HSE06 predicts that Cr at the Si position (Cr(Si)) in beta-Si3N4 (P63/m, no. 176) (charge +1, spin 1/2, about Cs symmetry, nucleus: N with 3 Si at 1.72 to 1.74 Å, 3.38 Å from the atom with the most spin, mean of 2 alike) has a smallest-magnitude principal value of the ¹⁴N hyperfine tensor of -0.05 MHz, a ¹⁴N HFC principal value Aii (second largest in magnitude) of 0.08 MHz, a largest-magnitude principal component of the nitrogen-14 hyperfine interaction of -1.34 MHz and a core spin-polarisation contribution to the ¹⁴N Fermi contact term of 0.53 MHz.
HSE06 predicts that a Ga vacancy defect (Vac(Ga)) in wurtzite GaN (charge -2, spin 1/2, about Cs symmetry, nucleus: N with 4 Ga at 1.94 to 1.96 Å, 2.97 Å from the atom with the most spin, mean of 2 alike) has a smallest-magnitude principal value of the ¹⁴N hyperfine tensor of 2.97 MHz, a ¹⁴N HFC principal value Aii (second largest in magnitude) of 2.97 MHz, a largest-magnitude principal component of the nitrogen-14 hyperfine interaction of 8.97 MHz and a core spin-polarisation contribution to the ¹⁴N Fermi contact term of -1.87 MHz.